According to ωB97X-D3(BJ), gaseous SiHF2Cl⁻ (doublet, anion of: chlorodifluorosilane) (remark: the ion is at best metastable) has a distance between Si and H of 1.499 Å, a shortest distance from the central silicon atom to a ligand fluorine atom of 1.639 Å, a maximum centre-to-ligand Si–F distance of 1.686 Å, a distance between Si and Cl of 2.351 Å, a smallest angle subtended at silicon by its chlorine and fluorine neighbours of 93 deg and a largest ∠Cl–Si–F of 165 deg.
At the B3LYP-D4/C-PCM level, the second transition state in the aqueous cleavage of the Si-H bond of Si(OSiH3)3-H (a cluster model of silicon's native oxide) by HF (3 further explicit waters, etchant at 1 mol/L, associative path; at this point: Si-H breaks and 2 H transfers) shows an interatomic distance r(Si-H) for the bond to the departing group of 1.747 Å and an imaginary frequency magnitude of 895 cm^-1.
According to B3LYP-D4/C-PCM, the first intermediate in the aqueous cleavage of the Si-H bond of SiH(SiH3)2-H (a cluster model of silicon) by OH⁻ with N(CH3)4⁺ (3 further explicit waters, etchant at 1 mol/L, its parts already together, associative path; at this point: adduct) has an interatomic distance r(Si-H) for the bond to the departing group of 1.497 Å, a new Si–O bond length of 1.859 Å and an entering group–reaction centre–leaving group bond angle of 92 deg.
At the B3LYP-D4/C-PCM level, Si(GeH3)(OH)2-H in water (reactant, before attack at the bond written as a dash) shows an interatomic distance r(Si-H) for the bond to the departing group of 1.477 Å.